PET-OMAD-S (machine-learned potential) predicts that GaInPSb (space group Pmm2) has an enthalpy of formation of -0.13 eV/atom. DFT (r2SCAN) gives rhombohedral Ag3SCl (space group #146) an enthalpy of formation of -0.31 eV/atom. PBE+U predicts that orthorhombic Eu3Fe2Rh6B6 (space group #69) has an enthalpy of formation of -0.47 eV/atom. DFT (PBEsol) gives hexagonal SnSbF (space group #187) an enthalpy of formation of -0.76 eV/atom.